Task: estimate the HSE06 result for SrCaNiF$_{6}$ (P$\bar{3}$1c).
Answer: calculated bandgap energy 6.6 eV

Task: estimate the HSE06 result for Ag$_{2}$NiTi$_{2}$Se$_{6}$ (P$\bar{3}$1m).
Answer: calculated bandgap energy 0.7 eV

Q: What does r2SCAN give for AgNO3 (R-3c)?
A: The calculated bandgap energy is 2.1 eV.

Q: What does r2SCAN give for Ni6In2C (P4/mmm)?
A: The calculated bandgap energy is 0.0 eV.

Q: What does HSE06 give for NaSnO(AsO$_{4}$) (C2/c)?
A: The calculated bandgap energy is 4.2 eV.

Q: What does HSE06 give for Cs$_{2}$RhF$_{6}$ (I4/mmm)?
A: The calculated bandgap energy is 2.3 eV.

Q: What does r2SCAN give for NaLiScF$_{5}$ (C2/c)?
A: The calculated bandgap energy is 7.5 eV.

Q: What does HSE06 give for C10H22MnN4O16P4 (P-1)?
A: The calculated bandgap energy is 4.8 eV.